PBEsol+DMFT gives FeCaO3 (Pnma) a long-time d-shell moment in the paramagnet (maximum over sites) of 3.682 μ_B and a highest instantaneous on-site magnetic moment of the d electrons of 3.855 μ_B.
PBEsol+DMFT gives CuMn2Ge (P4/mmm) a long-time d-shell moment in the paramagnet (maximum over sites) of 3.044 μ_B and a highest instantaneous on-site magnetic moment of the d electrons of 3.320 μ_B.
PBEsol+DMFT predicts that a neutral Cu interstitial in Pt2VSe4Te2 (C2/m) (27-atom simulation cell) has a long-time d-shell moment in the paramagnet (maximum over sites) of 2.116 μ_B and a highest instantaneous on-site magnetic moment of the d electrons of 2.541 μ_B.
PBEsol+DMFT predicts that a neutral C vacancy (site 2 of 4) in Hf7TiC8 (P4/mmm) (32-atom cell) has a long-time d-shell moment in the paramagnet (maximum over sites) of 0.000 μ_B and a highest instantaneous on-site magnetic moment of the d electrons of 1.477 μ_B.
PBEsol+DMFT predicts that RhIrBaO6 (P312) has a long-time d-shell moment in the paramagnet (maximum over sites) of 0.038 μ_B and a highest instantaneous on-site magnetic moment of the d electrons of 1.282 μ_B.
PBEsol+DMFT gives a neutral Co vacancy in CoAg4Al3 (R3m) (32-atom cell) a long-time d-shell moment in the paramagnet (maximum over sites) of 0.301 μ_B and a highest instantaneous on-site magnetic moment of the d electrons of 1.341 μ_B.
PBEsol+DMFT gives a Ni-for-Hf substitution in HfS3 (P21/m) (substitution level 1/8) a long-time d-shell moment in the paramagnet (maximum over sites) of 0.067 μ_B and a highest instantaneous on-site magnetic moment of the d electrons of 0.987 μ_B.
PBEsol+DMFT gives a Cd-for-Ga substitution in GaNi4Zr (F-43m) (substitution level 1/4) a long-time d-shell moment in the paramagnet (maximum over sites) of 0.085 μ_B and a highest instantaneous on-site magnetic moment of the d electrons of 1.022 μ_B.
PBEsol+DMFT predicts that Bi2CuFeO6 (R3) (remark: not the ground state) has a long-time d-shell moment in the paramagnet (maximum over sites) of 4.008 μ_B and a highest instantaneous on-site magnetic moment of the d electrons of 4.142 μ_B.
PBEsol+DMFT predicts that a neutral Cr vacancy in Ag2CrO2 (P-3m1) (35-atom cell) has a long-time d-shell moment in the paramagnet (maximum over sites) of 2.462 μ_B and a highest instantaneous on-site magnetic moment of the d electrons of 2.742 μ_B.
PBEsol+DMFT gives Y2Ni2Sn (P2/m) a long-time d-shell moment in the paramagnet (maximum over sites) of 0.051 μ_B, a highest instantaneous on-site magnetic moment of the d electrons of 0.994 μ_B and a mass enhancement m*/m of 1.157.
PBEsol+DMFT predicts that a neutral Mn vacancy defect (next to 8 Mn) in Mn11Si5 (Pm-3m) (32-atom simulation cell) has a long-time d-shell moment in the paramagnet (maximum over sites) of 2.333 μ_B and a highest instantaneous on-site magnetic moment of the d electrons of 2.777 μ_B.
PBEsol+DMFT predicts that the CoIr2Sc3 (10-10) surface (P-3m1) (thickness t = 7.7 Å) has a long-time d-shell moment in the paramagnet (maximum over sites) of 0.640 μ_B, a highest instantaneous on-site magnetic moment of the d electrons of 1.504 μ_B and a mass enhancement m*/m of 1.399.
PBEsol+DMFT predicts that the Pt2Co (100) surface (I4/mmm) (thickness t = 5.4 Å) has a long-time d-shell moment in the paramagnet (maximum over sites) of 1.821 μ_B and a highest instantaneous on-site magnetic moment of the d electrons of 2.040 μ_B.
PBEsol+DMFT gives the V3Ag2S6Se (10-10) surface (P-62m) (thickness t = 9.4 Å) a long-time d-shell moment in the paramagnet (maximum over sites) of 0.949 μ_B, a highest instantaneous on-site magnetic moment of the d electrons of 1.972 μ_B and a mass enhancement m*/m of 1.707.
PBEsol+DMFT gives HfVTa4Si4 (P4/m) a long-time d-shell moment in the paramagnet (maximum over sites) of 0.519 μ_B, a highest instantaneous on-site magnetic moment of the d electrons of 1.916 μ_B and a mass enhancement m*/m of 1.217.
PBEsol+DMFT gives a neutral Co vacancy defect (next to 8 Co) in Co5Fe3 (R-3m) (32-atom simulation cell) a long-time d-shell moment in the paramagnet (maximum over sites) of 2.440 μ_B and a highest instantaneous on-site magnetic moment of the d electrons of 2.697 μ_B.
PBEsol+DMFT predicts that a Fe-for-Pt substitution in In6Pt (P4/mmm) (substitution level 1/4) has a long-time d-shell moment in the paramagnet (maximum over sites) of 1.886 μ_B and a highest instantaneous on-site magnetic moment of the d electrons of 2.333 μ_B.
PBEsol+DMFT gives the (110) surface of TaMn2Ge (Fm-3m) (6.2 Å film) a long-time d-shell moment in the paramagnet (maximum over sites) of 2.954 μ_B and a highest instantaneous on-site magnetic moment of the d electrons of 3.261 μ_B.
PBEsol+DMFT gives a neutral As vacancy defect in PdHf6As2 (P31m) (27-atom simulation cell) a long-time d-shell moment in the paramagnet (maximum over sites) of 0.011 μ_B and a highest instantaneous on-site magnetic moment of the d electrons of 0.891 μ_B.
PBEsol+DMFT gives Co substituting for Fe (site 1 of 2) in dhcp FeH (P63/mmc) (25% Co) a long-time d-shell moment in the paramagnet (maximum over sites) of 1.631 μ_B and a highest instantaneous on-site magnetic moment of the d electrons of 2.255 μ_B.
PBEsol+DMFT gives ordered Ba0.5Sr0.5Ni2Zn3 (Amm2) a long-time d-shell moment in the paramagnet (maximum over sites) of 0.048 μ_B, a highest instantaneous on-site magnetic moment of the d electrons of 0.907 μ_B and a mass enhancement m*/m of 1.141.
PBEsol+DMFT predicts that a Mn-for-In substitution (site 1 of 2) in InSb (Cmcm) (doped with 8.33% manganese) has a long-time d-shell moment in the paramagnet (maximum over sites) of 3.717 μ_B and a highest instantaneous on-site magnetic moment of the d electrons of 3.779 μ_B.
PBEsol+DMFT gives a neutral Mg vacancy (next to 12 Co and 4 Mg) in Mg3HfCo8 (P3m1) (36-atom cell) a long-time d-shell moment in the paramagnet (maximum over sites) of 0.595 μ_B and a highest instantaneous on-site magnetic moment of the d electrons of 1.525 μ_B.
PBEsol+DMFT gives a neutral Cu-on-Bi antisite (8-fold site) in Bi3Ti2Cu (P-4m2) (24-atom simulation cell) a long-time d-shell moment in the paramagnet (maximum over sites) of 0.363 μ_B and a highest instantaneous on-site magnetic moment of the d electrons of 1.708 μ_B.
PBEsol+DMFT gives Mn3Y3S8 (R-3m) (remark: not the ground state) a long-time d-shell moment in the paramagnet (maximum over sites) of 4.455 μ_B and a highest instantaneous on-site magnetic moment of the d electrons of 4.507 μ_B.
PBEsol+DMFT predicts that the Co2CsP2 (100) surface (I4/mmm) (thickness t = 3.6 Å) has a long-time d-shell moment in the paramagnet (maximum over sites) of 0.320 μ_B, a highest instantaneous on-site magnetic moment of the d electrons of 1.435 μ_B and a mass enhancement m*/m of 1.475.
PBEsol+DMFT gives the L12 Rh3Ta (111) surface (thickness t = 4.4 Å) a long-time d-shell moment in the paramagnet (maximum over sites) of 0.124 μ_B, a highest instantaneous on-site magnetic moment of the d electrons of 1.266 μ_B and a mass enhancement m*/m of 1.181.
PBEsol+DMFT gives TaNbSn2S4Se4 (P-1) a long-time d-shell moment in the paramagnet (maximum over sites) of 0.289 μ_B, a highest instantaneous on-site magnetic moment of the d electrons of 1.690 μ_B and a mass enhancement m*/m of 1.107.
PBEsol+DMFT predicts that the Al3ZnCo2 (110) surface (P4/mmm) (thickness t = 6.1 Å) has a long-time d-shell moment in the paramagnet (maximum over sites) of 0.470 μ_B, a highest instantaneous on-site magnetic moment of the d electrons of 1.405 μ_B and a mass enhancement m*/m of 1.708.
PBEsol+DMFT predicts that Na2RuF6 (P-31m) has a long-time d-shell moment in the paramagnet (maximum over sites) of 1.857 μ_B and a highest instantaneous on-site magnetic moment of the d electrons of 2.087 μ_B.
PBEsol+DMFT predicts that Mn3Al8CdSi (Cm) (middle pair) has a long-time d-shell moment in the paramagnet (maximum over sites) of 1.163 μ_B and a highest instantaneous on-site magnetic moment of the d electrons of 2.216 μ_B.